Computed values

crystal  system  functional  remark  adsorption energy before reaction (negative if bound) [eV]  reaction energy (from the separated reactants to the separated products) [eV]  reaction energy (from the separated reactants to the adsorbed products, before desorption) [eV]  desorption energy of the gaseous product [eV]
β-Si3N4(0001) with respective NH2 and NH surface densities of 6.0 and 6.0 nm⁻²  reaction Si-N-H* + AlCl3 → Si-N-AlCl2* + HCl (next cycle's ligand exchange; following N-H* + SiCl4 → N-SiCl3* + HCl and then N-SiCl3* + NH3 → N-SiCl2(NH2)* + HCl and then N-SiCl2(NH2)* + NH3 → N-SiCl(NH2)2* + HCl and then N-SiCl(NH2)2* + NH3 → N-Si(NH2)3* + HCl; the grafted Si is bonded to one NH of the surface), slab area 1.50 nm² per cell  HSE06-D3(BJ)//r²SCAN+rVV10  not checked against measurements  -2.56  -1.45  -1.82  0.37